According to DFT-PBEsol, the (11-20) surface plane of AlB2-type chromium diboride (P6/mmm, #191) (thickness t = 7.4 Å) has an average DOS within approximately ±0.2 eV of the Fermi level of 0.608 states/eV per atom, a spin polarization near E<sub>F</sub> of -9.58 % and a largest atomic spin magnetic moment of 0.625 Bohr magnetons.
According to DFT-PBEsol, the (110) surface plane of Sc<sub>2</sub>ZnGa (Fm-3m, #225) (thickness t = 7.0 Å) has an average DOS within approximately ±0.2 eV of the Fermi level of 0.911 states/eV per atom.
According to DFT-PBEsol, the (100) surface plane of Mg<sub>8</sub>In<sub>3</sub> (C2/m, #12) (thickness t = 4.8 Å) (remark: doubtful) has an average DOS within approximately ±0.2 eV of the Fermi level of 0.508 states/eV per atom.
At the optB88-vdW level, the (110) surface plane of AuAgSb (F-43m, #216) (thickness t = 18.2 Å) shows an average DOS within approximately ±0.2 eV of the Fermi level of 0.395 states/eV per atom.
According to DFT-r2SCAN, the (100) surface plane of BaYBi (I4/mmm, #139) (thickness t = 7.3 Å) has an average DOS within approximately ±0.2 eV of the Fermi level of 1.062 states/eV per atom.
According to OFR2, Y<sub>2</sub>PtAs<sub>2</sub> (P6<sub>3</sub>mc, #186) has an average DOS within approximately ±0.2 eV of the Fermi level of 0.094 states/eV per atom.
According to DFT (LDA), FeTi<sub>2</sub>Si<sub>2</sub> (P4/mbm, #127) has an average DOS within approximately ±0.2 eV of the Fermi level of 0.625 states/eV per atom, a spin polarization near E<sub>F</sub> of -12.14 % and a largest atomic spin magnetic moment of 1.804 Bohr magnetons.
At the DFT-HSE06 level, the (10-10) surface plane of Ti<sub>6</sub>PtGe<sub>2</sub> (P-62m, #189) (thickness t = 18.6 Å) shows an average DOS within approximately ±0.2 eV of the Fermi level of 0.756 states/eV per atom.
At the DFT-HSE06 level, the (100) surface of SrCuGa2Al (I-4m2) (8.4 Å film) shows an average DOS within approximately ±0.2 eV of the Fermi level of 0.406 states/eV per atom.
At the DFT (LDA) level, the (001) surface plane of ZrCoSi (Pnma, #62) (thickness t = 14.1 Å) shows an average DOS within approximately ±0.2 eV of the Fermi level of 0.844 states/eV per atom.
According to DFT-HSE06, the (10-10) surface of Y4AuCu2Zn (R-3m) (7.1 Å film) has an average DOS within approximately ±0.2 eV of the Fermi level of 0.676 states/eV per atom.
At the r2SCAN+rVV10 level, the (100) surface plane of TiCo (Pnma, #62) (thickness t = 5.2 Å) shows an average DOS within approximately ±0.2 eV of the Fermi level of 0.689 states/eV per atom.
According to DFT-HSE06, the (010) surface plane of La<sub>3</sub>In<sub>2</sub>Ga<sub>2</sub> (C2/m, #12) (thickness t = 10.4 Å) has an average DOS within approximately ±0.2 eV of the Fermi level of 0.664 states/eV per atom.
According to DFT-r2SCAN, the (110) surface plane of Y<sub>3</sub>Ru<sub>2</sub>Ni (P4/mmm, #123) (thickness t = 9.5 Å) has an average DOS within approximately ±0.2 eV of the Fermi level of 0.826 states/eV per atom.
According to r2SCAN+rVV10, the (101) surface plane of Zr<sub>5</sub>NiZn<sub>4</sub> (P4/mmm, #123) (thickness t = 9.6 Å) has an average DOS within approximately ±0.2 eV of the Fermi level of 0.831 states/eV per atom.
At the MS0 level, the (10-11) surface of Y2Ga3Al3 (R-3m) (10.4 Å film) shows an average DOS within approximately ±0.2 eV of the Fermi level of 0.416 states/eV per atom.
At the HISS level, the (100) surface plane of FeCoZn (I4mm, #107) (thickness t = 11.4 Å) shows an average DOS within approximately ±0.2 eV of the Fermi level of 0.160 states/eV per atom and a spin polarization near E<sub>F</sub> of 32.13 %.
According to HSE12s, the (110) surface of RhBi4 (P4/nbm) (19.9 Å film) (remark: doubtful) has an average DOS within approximately ±0.2 eV of the Fermi level of 0.410 states/eV per atom.
According to DFT-r2SCAN, the (010) surface plane of HfPtSi (P2<sub>1</sub>/m, #11) (thickness t = 7.8 Å) has an average DOS within approximately ±0.2 eV of the Fermi level of 0.557 states/eV per atom.
At the DFT-r2SCAN level, DyAgPb (P6<sub>3</sub>mc, #186) shows an average DOS within approximately ±0.2 eV of the Fermi level of 1.669 states/eV per atom, a spin polarization near E<sub>F</sub> of -90.94 % and a largest atomic spin magnetic moment of 4.671 Bohr magnetons.
At the DFT-HSE06 level, GaSn2Sb (I-42d) shows an average DOS within approximately ±0.2 eV of the Fermi level of 0.007 states/eV per atom.
At the DFT-r2SCAN level, the (100) surface plane of YCoGe<sub>2</sub> (Cmcm, #63) (thickness t = 6.1 Å) shows an average DOS within approximately ±0.2 eV of the Fermi level of 0.687 states/eV per atom.
At the DFT-HSE06 level, TiV5Mn4 (P4/mmm) shows an average DOS within approximately ±0.2 eV of the Fermi level of 0.359 states/eV per atom.
At the OFR2 level, LaSc<sub>2</sub>NO<sub>2</sub> (P-3m1, #164) shows an average DOS within approximately ±0.2 eV of the Fermi level of 0.189 states/eV per atom.
According to DFT-PBEsol, the (001) surface plane of YbPdZn (Pnma, #62) (thickness t = 15.6 Å) (remark: doubtful: the average over energy may be far from the value at the Fermi level itself, and can even change the other way) has an average DOS within approximately ±0.2 eV of the Fermi level of 2.438 states/eV per atom.
According to BEEF-vdW, IrNi4Zn5 (P4/mmm) has an average DOS within approximately ±0.2 eV of the Fermi level of 0.404 states/eV per atom.
According to DFT-PBEsol, ordered Ta<sub>0.8</sub>Nb<sub>0.2</sub>Mo (P4/mmm, #123) has an average DOS within approximately ±0.2 eV of the Fermi level of 0.659 states/eV per atom, a Hill shear modulus of 87.84 GPa, a VRH Young's modulus of 235.2 GPa, a C<sub>11</sub> of 407.1 GPa, a C<sub>12</sub> of 166.5 GPa and a C<sub>13</sub> of 158.9 GPa.
At the DFT-r2SCAN level, the (010) surface plane of Ba<sub>3</sub>Sr<sub>2</sub>Pt (Immm, #71) (thickness t = 12.3 Å) shows an average DOS within approximately ±0.2 eV of the Fermi level of 1.004 states/eV per atom.
According to DFT-HSE06, the (100) surface plane of Ca<sub>2</sub>MgPt<sub>2</sub> (Immm, #71) (thickness t = 8.6 Å) (remark: doubtful) has an average DOS within approximately ±0.2 eV of the Fermi level of 0.356 states/eV per atom.
At the DFT-PBEsol level, Fe<sub>4</sub>Pt<sub>4</sub>Ni (I4/mmm, #139) shows an average DOS within approximately ±0.2 eV of the Fermi level of 1.060 states/eV per atom, a spin polarization near E<sub>F</sub> of -50.33 % and a largest atomic spin magnetic moment of 2.864 Bohr magnetons.
According to HSE12, RhCu5 (R32) has an average DOS within approximately ±0.2 eV of the Fermi level of 0.268 states/eV per atom.
At the DFT-PBEsol level, NpPd<sub>2</sub>Si<sub>2</sub> (I4/mmm, #139) (remark: not the ground state) shows an average DOS within approximately ±0.2 eV of the Fermi level of 1.829 states/eV per atom, a spin polarization near E<sub>F</sub> of 61.58 % and a largest atomic spin magnetic moment of 3.411 Bohr magnetons.